{"compound": "SiBr(a) → Br(a) + Si(a) dissociation step on the Si-terminated (112) facet of tetragonal MoSi2", "method": "harmonic transition-state theory on r2SCAN+rVV10//rev-vdW-DF2", "remark": "the same calculation in rev-vdW-DF2 missed its lab check on barriers; the surface itself rearranges", "log10 of the forward rate constant in s⁻¹ (200 °C)": 9.2, "log10 of the forward rate constant in s⁻¹ (300 °C)": 9.7, "log10 of the forward rate constant in s⁻¹ (400 °C)": 10.1}
{"compound": "pristine tungsten (100) surface", "system": "one impact of a neutral 15 eV He atom, incident along the normal, on a line that passes 1.16 Å from W at the top and 1.63 Å from W at the top, slab at 0 K", "method": "r2SCAN+rVV10 on r2SCAN geometries", "remark": "not checked against measurements; one trajectory, not a mean; too near zero to tell its sign", "lasting energy change (of the relaxed slab and whatever left it, at rest, over the untouched slab and the free projectile) [eV]": 0.00}
{"compound": "a-InGaZnO4 obtained at a quenching rate of 270 K ps⁻¹", "system": "H atom (neighbours Ga at 1.62 Å (which has 3 O), In at 2.14 Å (4 O); nearest O at 2.78 and 2.81 Å) at an O vacancy holding one H (charge 0; as H on metal; the missing O was bonded to 2 In and 1 Ga; nearest metals Ga at 1.7 Å, In at 2.3 Å, In at 3.3 Å, Ga at 3.5 Å and Zn at 3.7 Å)", "method": "LAK on r2SCAN geometries", "remark": "not checked against measurements; a learned potential made the glass; this form is never the stable one in HSE06", "isotropic ¹H hyperfine coupling [MHz]": 16.9, "principal ¹H hyperfine value (smallest in size) [MHz]": 14.5, "principal ¹H hyperfine value (middle in size) [MHz]": 14.7, "principal ¹H hyperfine value (largest in size) [MHz]": 21.5}
{"compound": "dehydrated surface of amorphous SiO2 bearing strained, exposed Si centers and 1.4 free OH groups per square nanometer", "system": "reaction [C4H9S]* + Hf(NMe2)4 → NMe2* + [C4H9S]Hf(NMe2)3 (Hf(NMe2)4 = tetrakis(dimethylamido)hafnium) at a full inhibitor layer of butanethiol (bound by BuSH → C4H9S* + H*; 0.7 per nm²), surface cell area 1.45 nm²", "method": "ωB97M-V//r2SCAN+rVV10", "remark": "not checked against measurements; an unconfirmed saddle; one patch of a glass that a learned potential made; the slab has a lower form", "transition-state energy (relative to the separated reactants) [eV]": -0.48, "activation barrier (from the adsorbed state) [eV]": 1.79}
{"compound": "C interstitial near SiO2 on polar-face 4H-SiC", "system": "Si face ((0001)) of 4H-SiC under SiO2, 6.8 Å into the 4H-SiC from interface 1, q = +2: bonded to 1 C + 2 Si, q = -2: bonded to 1 C + 3 Si", "method": "HSE", "remark": "one site in one model; a lower state of another sort isn't counted; this method missed its lab check", "transition level above valence band of 4H-SiC (+2/+1) [eV]": 0.96, "transition level below conduction band of 4H-SiC (+2/+1) [eV]": 2.17, "transition level above valence band of amorphous SiO2 (+2/+1) [eV]": 3.03, "transition level below conduction band of amorphous SiO2 (+2/+1) [eV]": 4.44}
{"compound": "bare Pt(111)", "system": "one impact of a neutral 4 eV Xe atom, incident at 45° from the normal, on a line that passes 1.53 Å from Pt at the top and 1.54 Å from Pt at the top, slab at 0 K", "method": "r2SCAN molecular dynamics", "remark": "not checked against measurements; one trajectory, not a mean", "kinetic energy of the reflected Xe [eV]": 2.44, "share of its energy that the reflected Xe keeps [%]": 61.0, "exit angle of the reflected Xe (from the normal) [degrees]": 58, "scattering angle of the reflected Xe (from its incident direction) [degrees]": 78}
{"compound": "diamond cubic Si", "system": "interstitial boron, charge 0, spin 1/2, about Cs symmetry, nucleus: Si with 4 Si at 2.32 to 2.35 Å, 6.67 Å from the atom with the most spin", "method": "HSE", "remark": "this charge is never the stable one; the isotropic part lacks core polarization", "principal ²⁹Si hyperfine value (smallest in size) [MHz]": -14.5, "principal ²⁹Si hyperfine value (middle in size) [MHz]": -15.5, "principal ²⁹Si hyperfine value (largest in size) [MHz]": -20.7}
{"compound": "substitutional Zr_Hf defect at the (010) 180° domain wall of Pca2_1 HfO2", "system": "with the tetragonal pattern kept and the polar layers in register, at +1% biaxial strain across the polar axis, charge 0, defect at (0, 0, 0) of the non-polar parent's cell, one defect per 53 Å² of wall, wall moving with oxygen staying in its cation tetrahedron", "method": "LDA on r2SCAN+rVV10 geometries", "remark": "not checked against measurements", "barrier for the wall to step through the defect (easier direction) [eV]": 0.211, "barrier for the wall to step through the defect (harder direction) [eV]": 0.241, "highest overall climb for the wall to pass the defect (easier direction) [eV]": 0.280, "highest overall climb for the wall to pass the defect (harder direction) [eV]": 0.283, "barrier for the same area of wall without the defect [eV]": 0.255}
{"compound": "the reaction Ru(cymene)(chd)(g) + 21 CH3OH(g) → Ru(s) + 21 HCHO(g) + 16 CH4(g)", "system": "chd: 1,3-cyclohexadiene, cymene: p-cymene", "method": "ωB97M-V with measured sublimation enthalpies", "remark": "this method missed its lab check", "reaction enthalpy at 298 K [eV]": 6.28}
{"compound": "diamond(111), with one H on each top C atom", "system": "band of the symmetric C-H stretch of CH3 bonded to Si (3 modes per cell) at the reacting site after the step C-H* + SiMe3(NMe2) → C-SiMe3* + HNMe2, 0.9 nm² cell", "method": "r2SCAN+rVV10", "remark": "the product may have lower forms", "harmonic wavenumber of the band's lowest mode [cm-1]": 2999, "harmonic wavenumber of the band's highest mode [cm-1]": 3004, "harmonic wavenumber (as seen by a field normal to the surface) [cm-1]": 3004, "harmonic wavenumber (as seen by a field parallel to the surface) [cm-1]": 2999}
{"compound": "cubic AsGa", "system": "platinum incorporated on the gallium sublattice", "method": "DD-RSH-CAM", "highest stable charge [e]": 1, "lowest stable charge [e]": -2}
{"compound": "reaction Ta(CH3)3Cl2(g) + 7 SiH4(g) → TaSi2(s) + 3 SiH3CH3(g) + 2 SiH3Cl(g) + 13/2 H2(g)", "method": "optB88-vdW//rev-vdW-DF2", "remark": "this method missed its lab check, putting depositions too far uphill", "electronic reaction energy [eV]": -2.84, "reaction free energy with each gas at 1 bar (200 °C) [eV]": -4.63, "reaction free energy with each gas at 1 bar (300 °C) [eV]": -4.98, "reaction free energy with each gas at 1 bar (400 °C) [eV]": -5.35}
{"compound": "B4Lu", "space_group": "P4/mbm, #127", "system": "DFT-r2SCAN optimised crystal structure", "method": "r2SCAN + Boltzmann transport with a constant mean free path", "remark": "this method missed its lab check; the bands' parts of the mean Hall coefficient nearly cancel, so unequal scattering could change even its sign; so anisotropic that a polycrystal's value can lie far from the mean", "ordinary weak-field Hall coefficient at 295 K (negative if electron-like) (field along a) [×10⁻¹⁰ m³/C]": -1.64, "ordinary weak-field Hall coefficient at 295 K (negative if electron-like) (field along c) [×10⁻¹⁰ m³/C]": -11.2, "ordinary weak-field Hall coefficient at 295 K (negative if electron-like) (averaged over directions) [×10⁻¹⁰ m³/C]": -4.83}
{"compound": "gaseous methylhydrazine (MeNHNH2)", "system": "N atom (bonded to 2 H and N), isolated molecule", "method": "r2SCAN ΔSCF on r2SCAN+rVV10 geometries", "core-level N 1s binding energy (from the vacuum level, calibrated to one measured line) [eV]": 405.69, "core-level N 1s binding-energy shift (relative to N bonded to 3 H in gaseous NH3) [eV]": 0.17, "initial-state part of the N 1s shift (relative to N bonded to 3 H in gaseous NH3) [eV]": 0.77, "final-state (screening) part of the N 1s shift (relative to N bonded to 3 H in gaseous NH3) [eV]": -0.60}
{"compound": "β-phase ZrF4(100)", "system": "reaction Zr* + 4 F* + TMEDA(g) → Zr vacancy + ZrF4(TMEDA)(g) (TMEDA = tetramethylethylenediamine) at a top Zr atom (originally bonded to 6 F), 1.54 nm² supercell", "method": "HSE06-D3(BJ)//r2SCAN+rVV10", "remark": "not checked against measurements", "overall reaction energy per atom removed [eV]": 1.27}
{"compound": "unsupported 8-cation-layer slab model of the (0001) surface of α-Al2O3 (corundum, R-3c)", "system": "Miller indices based on a 4.8 × 4.8 × 13.0 Å unit cell, relaxed in-plane lattice constants, areas taken before relaxation, unpassivated", "method": "one-shot HSE06 on r2SCAN+rVV10 orbitals and geometries", "remark": "this method missed its lab check; the k-mesh can miss a band edge", "ionisation energy (from the bulk band edge, mean of both faces) [eV]": 7.79}
{"compound": "gas-phase reaction AuMe(SMe2) → AuMe + Me2S", "method": "a collision-limit estimate on ωB97M-V//PBE0-D3(BJ)", "remark": "not checked against measurements", "log10 of an upper bound on the high-pressure rate constant in s⁻¹ (200 °C)": 2.6, "log10 of an upper bound on the high-pressure rate constant in s⁻¹ (300 °C)": 5.1, "log10 of an upper bound on the high-pressure rate constant in s⁻¹ (400 °C)": 6.9}
{"compound": "one Al atom on free-standing monolayer 1H-MoSe2 with a vacancy of one Mo and all its six Se neighbours", "system": "where it lands, in a periodic sheet of 74 atoms", "method": "HSE06+rVV10 on r2SCAN+rVV10 geometries", "highest filled level relative to the vacuum (on the atom's side) [eV]": -5.72, "lowest empty level relative to the vacuum (on the atom's side) [eV]": -5.03}
{"compound": "gaseous Ti(NMe2)3(OSiH3)", "method": "PBE0-D3(BJ)", "dipole moment [D]": 1.88, "HOMO energy [eV]": -6.18, "calculated HOMO-LUMO gap [eV]": 5.66, "zero-point energy [kJ/mol]": 719.3, "standard entropy at 298 K [J/(mol K)]": 607, "harmonic wavenumber of the strongest infrared band [cm-1]": 969}
{"compound": "O in place of one N atom 2.4 Å below the N-terminated ε-TaN(10-11) surface", "method": "rev-vdW-DF2", "remark": "this method missed its lab check on pure metals; metastable, as the impurity lies lower away from the site", "substitution energy (O taken from gaseous H2O minus H2, N returned to gaseous NH3 minus 3/2 H2) [eV]": 0.52, "segregation energy (from the like site 4.8 Å deep, negative if this site is favored) [eV]": -0.01}
{"compound": "gas-phase reaction Rh(iPr-amd)(chd) → Rh(iPr-amd) + chd", "system": "chd: 1,3-cyclohexadiene, iPr-amd: N,N'-diisopropylacetamidinato", "method": "a collision-limit estimate on ωB97M-V//PBE0-D3(BJ)", "remark": "not checked against measurements; unsure, as CCSD(T) disagrees; a ground state's spin is unsure", "log10 of an upper bound on the high-pressure rate constant in s⁻¹ (200 °C)": -12.2, "log10 of an upper bound on the high-pressure rate constant in s⁻¹ (300 °C)": -6.5, "log10 of an upper bound on the high-pressure rate constant in s⁻¹ (400 °C)": -2.5}
{"compound": "one Ga atom on free-standing monolayer 1H-WS2 with a vacancy of one W and three of its S neighbours (cut from the upper face)", "system": "where it lands from below", "method": "r2SCAN+rVV10", "remark": "this method missed its lab check", "height above the sheet's mid-plane [Å]": -2.78}
{"compound": "yttrium aluminum garnet (Al5O12Y3)", "system": "nitrogen incorporated on the oxygen sublattice", "method": "r²SCAN", "distance from the N atom to its nearest neighbour, Al (charge 0) [Å]": 1.84, "displacement of the N atom from the lattice site (charge 0) [Å]": 0.08}
{"compound": "amorphous In-Ga-Zn oxide (In:Ga:Zn = 3:1:1)", "system": "In atom (neighbours O at 2.14, 2.16, 2.18 and 2.22 Å; nearest metal Zn at 2.96 Å; 2.17 Å from the defect) at an O vacancy (charge +1; the missing O was bonded to 4 In; nearest metals In at 2.1 Å, In at 2.2 Å, In at 2.5 Å, In at 2.6 Å and In at 3.6 Å)", "method": "LAK on r2SCAN geometries", "remark": "a learned potential made the glass; the structure isn't a minimum in HSE06; this form is never the stable one in HSE06", "net s spin on the atom (in its PAW sphere) [electrons]": 0.052, "net p spin on the atom (in its PAW sphere) [electrons]": 0.039, "net d spin on the atom (in its PAW sphere) [electrons]": 0.007}
{"compound": "gas-phase EI fragmentation RuHCl3 + e⁻ → [RuHCl2]⁺ + Cl + 2e⁻", "method": "PBE0-D3(BJ)//ωB97X-D3(BJ)", "remark": "not checked against measurements; a ground state's spin is unsure", "thermochemical threshold energy at 0 K [eV]": 12.06}
{"compound": "(110) surface of molybdenum with a 2×1 superstructure of oxygen in threefold hollows at half-monolayer coverage", "system": "surface Mo atom (bonded to O and 10 Mo, and to C of the adsorbate; 1.0 Å below the adsorbate-free surface's top heavy atom) beside reacted ZnEt2 (split into C2H5Zn (on Mo) and C2H5 (on Mo)), adsorbed at an areal density of 0.89/nm²", "method": "PBEsol ΔSCF on r2SCAN+rVV10 geometries", "remark": "its lab check passed, but had no case like this; other products may be lower", "core-level Mo 3d5/2 binding energy (from the Fermi level, calibrated to one measured line) [eV]": 228.09, "core-level Mo 3d5/2 binding-energy shift (relative to the substrate's own line) [eV]": 0.20}
{"compound": "gas-phase EI fragmentation ZrClBr2 + e⁻ → [ZrBr2]⁺ + Cl + 2e⁻", "method": "ωB97M-V//ωB97X-D3(BJ)", "remark": "not checked against measurements", "thermochemical threshold energy at 0 K [eV]": 12.38}
{"compound": "surface-hydroxylated m-HfO2(-111) (2.3 OH_t and 2.3 OH_br per nm²)", "system": "C atom (in C13H17Hf; bonded to H, 2 C and Hf; one of 8 alike) of the adsorbed product of the step O-H* + Hf(MeCp)2Me(OMe) → O-Hf(MeCp)2Me* + MeOH, adsorbed at an areal density of 0.76/nm²", "method": "r2SCAN on r2SCAN+rVV10 geometries", "remark": "the product may have lower forms", "Bader charge of C (ground state) [e]": -0.23, "Bader charge of C (with the core hole, counting its charge) [e]": -1.29, "adsorbate's gain of Bader electrons with the core hole (which overstates the charge transfer)": 0.15, "range of the initial-state C 1s shifts over the like atoms (highest less lowest) [eV]": 0.38}
{"compound": "dissociation of H from adsorbed BH2OC(CH3)(CHC(CH3)(O)), leaving BHOC(CH3)(CHC(CH3)(O))* with H* also adsorbed, at Rh(211)", "method": "RPBE//rev-vdW-DF2", "activation barrier from the adsorbed reactant [eV]": 0.26, "energy of the transition state relative to the gas-phase reactant [eV]": -0.21}
{"compound": "diffusion of the Si self-interstitial in bulk Pnma NiSi", "method": "rev-vdW-DF2", "remark": "the same calculation in r2SCAN missed its lab check; the defect's lowest form includes an antisite, and might come apart", "migration barrier [eV]": 1.15}
{"compound": "elementary step CNH* → NH* + C* on the Si termination of MnP-type RhSi(011) in the b < a < c cell setting", "method": "optB88-vdW//rev-vdW-DF2", "remark": "not checked against measurements", "reaction energy (each species adsorbed separately) [eV]": 1.32}
{"compound": "Zr-substituted perovskite SrTiO3 (1 Zr on Ti sites per 4 formula units)", "system": "(001) film biaxially strained by 0%, space group P1, axes apc ≤ bpc, single-domain state at 0 K, mechanically clamped", "method": "r2SCAN+rVV10 with PBEsol's Born charges and ε∞", "remark": "this method missed its lab check; for one orientation of the dopants; the cell is polar, so this may be a frozen ferroelectric's response; omits the quantum motion that keeps real SrTiO3 non-polar", "mean static permittivity": 77.7, "static permittivity normal to the film": 49.4, "static permittivity along a": 89.0, "static permittivity along b": 94.8, "static permittivity along c": 49.4}